{"formula": "the reaction N2O* → N2* + O* on Ir(111) precovered with 1.9 (MeCp) per nm²", "case": "1.61 nm² cell", "xc": "harmonic transition-state theory on RPBE//rev-vdW-DF2", "remark": "the reactant is unbound in this method, so this means little", "log10 of the forward rate constant in s⁻¹ (200 °C)": 12.6, "log10 of the forward rate constant in s⁻¹ (300 °C)": 12.7, "log10 of the forward rate constant in s⁻¹ (400 °C)": 12.8}